According to r²SCAN+rVV10, tetragonal WSi2(110) covered by hexagonal BN(0001) (remark: this method missed its lab check) has an out-of-plane electronic dielectric constant of the film of 2.73.

According to r²SCAN+rVV10, cubic TaC(100) covered by monoclinic HfZrO4(001) (remark: this method missed its lab check) has an out-of-plane electronic dielectric constant of the film of 4.79.

At the r²SCAN+rVV10 level, bcc W(110) covered by trigonal SiO2(10-10) (remark: this method missed its lab check) shows an out-of-plane electronic dielectric constant of the film of 2.43.

According to r²SCAN+rVV10, cubic RuAl(100) covered by hexagonal AlN(10-10) (remark: this method missed its lab check) has an out-of-plane electronic dielectric constant of the film of 4.20.

At the r²SCAN+rVV10 level, bcc Ta(110) covered by zircon-type HfSiO4(101) (remark: this method missed its lab check) shows an out-of-plane electronic dielectric constant of the film of 3.77.

At the r²SCAN+rVV10 level, 1L-WSe2 covered by tetragonal Zr3GeO8(101) (remark: this method missed its lab check) shows an out-of-plane electronic dielectric constant of the film of 4.86.

According to r²SCAN+rVV10, cubic RuAl(100) covered by orthorhombic SrHfO3(010) (remark: this method missed its lab check) has an out-of-plane electronic dielectric constant of the film of 4.09.

At the r²SCAN+rVV10 level, cubic Fe(110) covered by orthorhombic AlGaN2(110) (remark: this method missed its lab check) shows an out-of-plane electronic dielectric constant of the film of 4.76.

At the r²SCAN+rVV10 level, cubic TiC(100) covered by trigonal Ca(OH)2(0001) (remark: this method missed its lab check) shows an out-of-plane electronic dielectric constant of the film of 2.49.

According to r²SCAN+rVV10, cubic NiAl(110) covered by orthorhombic PbZrO3(001) (distorted by relaxation) (remark: this method missed its lab check) has an out-of-plane electronic dielectric constant of the film of 5.74.

According to r²SCAN+rVV10, 1L-WSe2 covered by trigonal La2O3(0001) (remark: this method missed its lab check) has an out-of-plane electronic dielectric constant of the film of 4.42.

According to r²SCAN+rVV10, Fd-3m ZnGa2O4(110) on Pm-3m NiAl(110) (remark: this method missed its lab check) has an out-of-plane electronic dielectric constant of the film of 3.88.

According to r²SCAN+rVV10, cubic HfN(100) covered by hexagonal BeO(11-20) (remark: this method missed its lab check) has an out-of-plane electronic dielectric constant of the film of 2.95.

According to r²SCAN+rVV10, Pmc21 AlGaN2(010) on Im-3m Ta(100) (remark: this method missed its lab check) has an out-of-plane electronic dielectric constant of the film of 4.76.

At the r²SCAN+rVV10 level, cubic RuAl(111) covered by cubic BaF2(111) (remark: this method missed its lab check) shows an out-of-plane electronic dielectric constant of the film of 2.30.

At the r²SCAN+rVV10 level, R-3c Al2O3(0001) on monolayer InSe (remark: this method missed its lab check) shows an out-of-plane electronic dielectric constant of the film of 3.09.

At the r²SCAN+rVV10 level, tetragonal TiAl(001) covered by triclinic HfZrO4(101), which rearranged (remark: this method missed its lab check) shows an out-of-plane electronic dielectric constant of the film of 4.58.

At the r²SCAN+rVV10 level, 1L-WSe2 covered by orthorhombic LaYO3(110) (remark: this method missed its lab check) shows an out-of-plane electronic dielectric constant of the film of 4.25.

According to r²SCAN+rVV10, bcc Nb(110) covered by cubic LaAlO3(110) (remark: carriers leaked into the film; this method missed its lab check) has an out-of-plane electronic dielectric constant of the film of 4.50.

According to r²SCAN+rVV10, P-3m1 Ca(OH)2(0001) on P42/mnm IrO2(100) (remark: this method missed its lab check) has an out-of-plane electronic dielectric constant of the film of 2.49.

According to r²SCAN+rVV10, bcc Ta(110) covered by tetragonal BiOCl(001) (remark: this method missed its lab check) has an out-of-plane electronic dielectric constant of the film of 4.76.

According to r²SCAN+rVV10, bcc Ta(110) covered by cubic ZrO2(110) (distorted by relaxation) (remark: this method missed its lab check) has an out-of-plane electronic dielectric constant of the film of 5.02.

At the r²SCAN+rVV10 level, hexagonal WC(11-20) covered by SiO2(100) (I-42d) (remark: this method missed its lab check) shows an out-of-plane electronic dielectric constant of the film of 2.20.

According to r²SCAN+rVV10, Fm-3m CaF2(111) on Fm-3m Ni(111) (remark: this method missed its lab check) has an out-of-plane electronic dielectric constant of the film of 2.21.